Simulation summary

Within r2SCAN, non-crystalline Zr₀.₅Al₀.₁₉Si₀.₃₁ (remark: a learned potential made the glass) is found to have a vibrational specific heat (harmonic, T = 100 K) of 0.215 kJ/(kg K), a vibrational specific heat (harmonic, T = 150 K) of 0.294 kJ/(kg K), a vibrational specific heat (harmonic, T = 200 K) of 0.338 kJ/(kg K), a vibrational specific heat (harmonic, T = 250 K) of 0.364 kJ/(kg K), a vibrational specific heat (harmonic, T = 300 K) of 0.379 kJ/(kg K) and a vibrational specific heat (harmonic, T = 400 K) of 0.396 kJ/(kg K).
Within r2SCAN+rVV10, amorphous Si62Al26Li12 oxide (remark: a learned potential made the glass) is found to have a vibrational specific heat (harmonic, T = 100 K) of 0.272 kJ/(kg K), a vibrational specific heat (harmonic, T = 150 K) of 0.436 kJ/(kg K), a vibrational specific heat (harmonic, T = 200 K) of 0.575 kJ/(kg K), a vibrational specific heat (harmonic, T = 250 K) of 0.691 kJ/(kg K), a vibrational specific heat (harmonic, T = 300 K) of 0.786 kJ/(kg K) and a vibrational specific heat (harmonic, T = 400 K) of 0.929 kJ/(kg K).
Within r2SCAN+rVV10, B₀.₆₁C₀.₂₁N₀.₁₈ glass (density 2.033 g/cm³) (remark: a learned potential made the glass) is found to have a vibrational specific heat (harmonic, T = 500 K) of 1.50 kJ/(kg K) and a vibrational specific heat (harmonic, T = 600 K) of 1.65 kJ/(kg K).
Within r2SCAN+rVV10, Ta₀.₅La₀.₃Nb₀.₁₁Ti₀.₀₉O₂.₁₅₅ glass (remark: a learned potential made the glass) is found to have a vibrational specific heat (harmonic, T = 100 K) of 0.148 kJ/(kg K), a vibrational specific heat (harmonic, T = 150 K) of 0.214 kJ/(kg K), a vibrational specific heat (harmonic, T = 200 K) of 0.264 kJ/(kg K), a vibrational specific heat (harmonic, T = 250 K) of 0.302 kJ/(kg K), a vibrational specific heat (harmonic, T = 300 K) of 0.330 kJ/(kg K) and a vibrational specific heat (harmonic, T = 400 K) of 0.366 kJ/(kg K).